r2SCAN+rVV10 run on adsorbed NH3 on rutile TiO2(110) after chlorination to 2.6 terminal plus 2.6 bridging Cl per nm², molecularly adsorbed at 0.87 per nm² finished: shortest bond from adsorbate N to surface Ti = 2.20 Å, shortest donor-H-to-acceptor distance in N-H···Cl hydrogen bonds from the adsorbate = 2.33 Å, largest change in N-H bond length on adsorption = 0.008 Å
rev-vdW-DF2 run on N2 on the Si/Ti-terminated C54 TiSi2(131) surface (a < b < c setting) finished: shortest N–Ti bond length between adsorbate and surface = 2.01 Å, N–N bond length in the adsorbate = 1.19 Å
vdW-DF2 run on benzotriazole adsorbed on TiN(111), with a full layer of O in the places of the next N, molecularly adsorbed at 1.08 per nm² (remark: an idealized termination; a bond of the surface opens) finished: shortest bond from adsorbate N to surface Ti = 2.18 Å
rev-vdW-DF2 run on N2 adsorbed on Si-terminated TiSi(210) (axes b < c < a) finished: shortest N–Ti bond length between adsorbate and surface = 2.15 Å, N–N bond length in the adsorbate = 1.11 Å
rev-vdW-DF2 run on SiH2N(CH3)2 adsorbed on Si/Ti-terminated Ti5Si3(0001) (remark: the program warned about an electronic state) finished: shortest N–Ti bond length between adsorbate and surface = 2.35 Å, shortest Si–Ti bond length between adsorbate and surface = 2.50 Å, C–N bond length in the adsorbate = 1.48 Å, N–Si bond length in the adsorbate = 1.80 Å, Si–H bond length in the adsorbate = 1.56 Å
RPBE run on N2 adsorbate on the clean (0001) surface of titanium, molecularly adsorbed at 0.84 per nm² (remark: the slab's magnetism is unchecked) finished: shortest bond from adsorbate N to surface Ti = 1.96 Å